Computed values

Crystal & System & Theory & Remark & Result \\
\hline
a-InGaZnO4 at a low density of 4.75 g/cm³ & O atom (bonded to 2 Ga and 1 Zn at 1.82 to 1.94 Å) (the lower in coupling of 2 such), defect-free, quenched sample 6 & LAK on r2SCAN geometries & such values missed their lab check; a learned potential made the glass & ¹⁷O NMR quadrupolar coupling parameter C_Q 4.83 MHz \\
amorphous In2O3 & O atom (neighbours In at 2.11 Å (which has 5 O), In at 2.26 Å (5 O), In at 2.26 Å (5 O), In at 2.62 Å (6 O); 2.75 Å from the defect) at an O vacancy (charge 0; the missing O was bonded to 3 In; nearest metals In at 1.5 Å, In at 2.0 Å, In at 2.3 Å, In at 3.4 Å and In at 3.6 Å) & DFT-r2SCAN & such values missed their lab check; a learned potential made the glass; it may ionize in a larger cell & ¹⁷O NMR quadrupolar coupling parameter C_Q -3.88 MHz; EFG asymmetry parameter η 0.63 \\
amorphous indium gallium zinc oxide with an atomic ratio of In:Ga:Zn = 4:2:3 & O atom (bonded to 2 In and 2 Ga; to 1 In and 3 Ga without the defect; 3.93 Å from the defect) at interstitial H (charge +1; as a hydroxyl; nearest metals Ga at 2.3 Å, Zn at 2.4 Å, Ga at 2.8 Å, In at 3.1 Å and Zn at 3.2 Å) & HSE06 on r2SCAN geometries & such values missed their lab check; a learned potential made the glass & ¹⁷O NMR quadrupolar coupling parameter C_Q -3.04 MHz \\
amorphous indium gallium zinc oxide with an atomic ratio of In:Ga:Zn = 3:1:1 & O atom (bonded to 3 In; 3.27 Å from the defect) at an O vacancy holding one H (charge +1; as H on metal; the missing O was bonded to 2 In and 2 Zn; nearest metals Zn at 2.0 Å, In at 2.1 Å, In at 2.4 Å, Zn at 2.6 Å and Zn at 3.1 Å) & DFT-r2SCAN & such values missed their lab check; a learned potential made the glass & ¹⁷O NMR quadrupolar coupling parameter C_Q 6.19 MHz; EFG asymmetry parameter η 0.26 \\
amorphous indium gallium zinc oxide with an atomic ratio of In:Ga:Zn = 2:2:1 & O atom (bonded to 2 In and 1 Ga; 2.90 Å from the defect) at interstitial H (charge -1; as a hydroxyl; nearest metals In at 2.6 Å, Ga at 2.7 Å, In at 2.8 Å, In at 2.9 Å and In at 2.9 Å) & HSE06 on r2SCAN geometries & such values missed their lab check; a learned potential made the glass; the structure isn't a minimum in HSE06; metals trap two of the electrons, and in HSE06 such forms are almost never as stable as charge +1; includes a lasting rearrangement of the glass & ¹⁷O NMR quadrupolar coupling parameter C_Q 5.06 MHz \\
amorphous indium gallium zinc oxide with an atomic ratio of In:Ga:Zn = 5:1:3 & O atom (bonded to 4 In; 3.57 Å from the defect) at interstitial H (charge +1; as a hydroxyl; nearest metals Zn at 2.3 Å, Zn at 2.6 Å, In at 2.6 Å, In at 2.6 Å and Ga at 2.8 Å) & LAK on r2SCAN geometries & such values missed their lab check; a learned potential made the glass; the sign means little, as η is near 1 & ¹⁷O NMR quadrupolar coupling parameter C_Q 2.44 MHz \\
amorphous In-Ga oxide (In:Ga = 1:1) & O atom (bonded to 2 In and 1 Ga at 1.85 to 2.12 Å), defect-free, quenched sample 3 & LAK on r2SCAN geometries & such values missed their lab check; a learned potential made the glass & ¹⁷O NMR quadrupolar coupling parameter C_Q 5.76 MHz \\
amorphous indium gallium zinc oxide with an atomic ratio of In:Ga:Zn = 2:1:1 & O atom (bonded to 2 Ga and 1 Zn; 3.96 Å from the defect) at an O vacancy (charge +2; the missing O was bonded to 4 In; nearest metals In at 2.1 Å, In at 2.2 Å, In at 2.6 Å, In at 2.9 Å and In at 3.5 Å) & LAK on r2SCAN geometries & such values missed their lab check; a learned potential made the glass & ¹⁷O NMR quadrupolar coupling parameter C_Q 3.55 MHz \\
amorphous indium gallium zinc oxide with an atomic ratio of In:Ga:Zn = 1:3:2 & O atom (bonded to 1 In, 2 Ga and 1 Zn; 3.67 Å from the defect) at an O vacancy (charge +2; the missing O was bonded to 2 In, 1 Ga and 1 Zn; nearest metals In at 2.1 Å, Ga at 2.2 Å, Zn at 2.5 Å, Zn at 3.6 Å and In at 3.6 Å) & DFT-r2SCAN & such values missed their lab check; a learned potential made the glass & ¹⁷O NMR quadrupolar coupling parameter C_Q 2.55 MHz; EFG asymmetry parameter η 0.74 \\